Simulation summary

According to vdW-DF-cx, the (100) surface of W3Mo2 [C2/m] (film thickness 10.6 Å) (remark: doubtful: it includes the strain energy of another functional's geometry) has a surface energy of 3.95 J/m2.
According to PBE, the (100) surface of Cd3SSe2 [I-4m2] (6.5 Å film) has an ionization potential of 5.70 eV.
At the PBE level, Sc4AlInN6 [Cm] shows a density of 4.983 g/cm³, a mean distance to the nearest neighbour of 2.202 Å, a lattice constant a of 16.44 Å, a lattice constant b of 3.167 Å, a lattice constant c of 5.499 Å and a β of the conventional cell of 109.2 °.
According to PBEsol+D3(BJ), Cd3HgTe3S [Cm] (remark: doubtful: it includes the strain energy of another functional's geometry) has an energy of mixing from Cd3HgTe4 and Cd3HgS4 in the Cm structure of 27.32 meV/atom.